First-principles data

crystal  symmetry  system  functional  remark  result
rhombohedral S2 Se1 Y4  R-3m  -  BEEF-vdW  -  electronic DOS in a window of about ±0.4 eV centered on the Fermi energy 0.594 states/eV per atom
BaAl4O7  C2/c  neutral Al vacancy (site 2 of 2), 48-atom cell  WC  -  M_tot per cell 3 Bohr magnetons; largest on-site spin moment 0.777 Bohr magnetons
ferroelectric LiTaO3  R3c  In_Ta, 1 in 8  r²SCAN  -  M_tot per cell 2 Bohr magnetons; largest on-site spin moment 0.506 Bohr magnetons
C2 Ta1 V1  -  (100)-oriented slab, about 13 Å thick  GGA-PBEsol  -  electronic DOS in a window of about ±0.2 eV centered on the Fermi energy 0.433 states/eV per atom
tetragonal Ag1 Au2  I41/amd  neutral Ag_i, 24-atom cell  GGA-PBEsol  -  electronic DOS in a window of about ±0.4 eV centered on the Fermi energy 0.284 states/eV per atom
orthorhombic Cu5 Pd1  Cmmm  Pt_Cu (site 1 of 3), 1 in 30  GGA-PBEsol  -  electronic DOS in a window of about ±0.4 eV centered on the Fermi energy 0.338 states/eV per atom
tetragonal Hf3 Zn2  P4/mmm  (101) surface plane, 9.5 Å film  GGA-PBEsol  -  electronic DOS in a window of about ±0.2 eV centered on the Fermi energy 0.881 states/eV per atom
tetragonal Al2 Hf1 Ti2  P4/mbm  -  GGA-PBEsol  -  bulk modulus 121 GPa
orthorhombic Mo1 P2  Cmc21  Ce_Mo, 1 in 12  r²SCAN  -  substitutional energy 1.5 eV
tetragonal Cr1 Cu8  I4/mmm  (001) surface plane, 3.6 Å film  GGA-PBEsol  doubtful  spin polarization near the Fermi level -34.77 %
tetragonal Ca1 La2 N4 Th1  I4/mmm  (100) surface plane, 10.2 Å film  PET-OMat-S (machine-learned potential)  -  γ_surf 0.6 J/m^2
cubic Cr1 H6 K2 Na1  Fm-3m  -  GGA-PBEsol  -  Hill-averaged Poisson ratio 0.204; vL (polycrystal) 5.321 km/s; S-wave velocity of the polycrystalline material 3.246 km/s; Debye temperature derived from elastic moduli 453.2 K
tetragonal Al4 Cu1 Mo1  P4/mmm  (101) surface plane, 16.9 Å film  HSE06  -  work function Φ 4.3 eV
HfSnS4  Pmc21  -  vdW-DF-cx  doubtful: it includes the strain energy of another functional's geometry  E_f -1.1 eV per atom
monoclinic Hf3 S1 Se5  Cm  -  rev-vdW-DF2  -  volume per atom 24 Å3/atom
B19 WIr  -  -  HSE06  -  electronic DOS in a window of about ±0.2 eV centered on the Fermi energy 0.494 states/eV per atom; Fermi-surface average of vF 6.997 10⁵ m/s